We ran evGW0@r2SCAN on RbCsTe (P4/nmm) and found that its theoretical band gap is 3.27 eV.